Task: estimate the HSE06-D3(BJ)//r2SCAN+rVV10 result for CF3COOH adsorbed on amorphous SiO2 with 4.1 OH per nm² (1.45 nm² cell) (remark: not checked against measurements; one patch of a glass that a learned potential made; the slab has a lower form).
Answer: adsorption energy for molecular (undissociated) adsorption, negative if favorable -0.98 eV